CsErS<sub>2</sub> in R-3m, (11-20) surface plane, 4.0 Å thick film; GGA-PBEsol (remark: doubtful: the run may have ended in a false, metastable or unconverged electronic or spin state); ionization energy: 4.9 eV
ordered InTe<sub>0.5</sub>S<sub>0.5</sub> in Pmn2<sub>1</sub>, (110) surface plane, 9.4 Å thick film; HSE (remark: doubtful: it includes the strain energy of another functional's geometry); surface energy γ: 0.2 J/m^2
ordered In<sub>2</sub>S<sub>0.5</sub>SeTe<sub>1.5</sub> in Cm, substitutional Sb on the Te site (SbTe) (site 1 of 3), 1 of 9 replaced; r2SCAN+D3(BJ); DOS near E<sub>F</sub> (about ±0.4 eV): 0.255 states/eV per atom
Zn3MoN4 in Pmn21, Ga substituting for Zn (site 2 of 2), 1 in 12; GGA-PBEsol (remark: doubtful: the moment doesn't fit the electron count, so bands are partly filled on this k-mesh); total spin moment m<sub>s</sub> of the cell: 0.840 μ_B; largest atomic spin magnetic moment: 0.117 μ_B
ordered BiSbS<sub>1.5</sub>Te<sub>1.5</sub> in Pm; PET-OMat-S+D3(BJ) (machine-learned potential) (remark: without LO-TO splitting); top zone-centre optical mode: 256 cm⁻¹
As<sub>8</sub>Se<sub>3</sub> in R-3m, substitutional Cl on the Se site (ClSe) (6-fold site), 1 of 12 replaced; r2SCAN+D3(BJ); DOS near E<sub>F</sub> (about ±0.4 eV): 0.211 states/eV per atom
LaSnSe in I4/mmm, neutral Sn vacancy, 30-atom cell; HSE; DOS near E<sub>F</sub> (about ±0.4 eV): 0.411 states/eV per atom
Hf<sub>4</sub>MnRh<sub>3</sub> in P4/mmm, substitutional Co on the Rh site (CoRh) (next to 8 Hf and 6 Rh), 1 of 12 replaced; BEEF-vdW; DOS near E<sub>F</sub> (about ±0.4 eV): 0.677 states/eV per atom; electron spin polarization in an energy window around E<sub>F</sub>: -0.05 %; largest atomic spin magnetic moment: 0.997 μ_B
LiNi<sub>2</sub>IO<sub>6</sub> in R3, neutral Ni-site vacancy (VNi) (site 1 of 2), 40-atom supercell; PBEsol+SOC; total spin moment m<sub>s</sub> of the cell: 0.069 μ_B; largest atomic spin magnetic moment: 1.404 μ_B; maximum absolute local orbital moment: 0.133 μ_B
Sn2SiN4 in Imma; GGA-PBEsol; incompressibility: 205 GPa
Mg<sub>3</sub>NiIn<sub>3</sub>Ge<sub>2</sub> in P31m, neutral antisite Ge on the Mg sublattice (GeMg), supercell size: 27 atoms, reference: pure elements; r2SCAN+rVV10 (remark: doubtful: it includes the strain energy of another functional's geometry); E<sub>form</sub>: 1.1 eV
Ta<sub>4</sub>Al<sub>2</sub>CN in P-3m1, (11-20) surface plane, 6.0 Å thick film; r²SCAN; DOS near E<sub>F</sub> (about ±0.2 eV): 0.591 states/eV per atom
ZrNb2Mo2, (001) film, about 9 Å thick (on the ordered crystal's own axes), with Ta for the outermost Mo; GGA-PBEsol; average distance from each atom to its closest neighbor: 2.733 Å; thickness between the outermost atoms: 7.084 Å; substituent–host NN distance in the slab: 2.695 Å
CoNi in P-3m1, (10-11) surface plane, 6.2 Å thick film; r²SCAN; net magnetization: 1.4 Bohr magnetons per atom
Ag<sub>2</sub>Al in C2/c, (001) surface plane, 9.2 Å thick film; r2SCAN+SOC; work function Φ: 4.6 eV
PuTe2 in P4/nmm, (001) surface, 8.7 Å film; BEEF-vdW; DOS near E<sub>F</sub> (about ±0.2 eV): 1.760 states/eV per atom; electron spin polarization in an energy window around E<sub>F</sub>: 92.06 %; largest atomic spin magnetic moment: 5.275 μ_B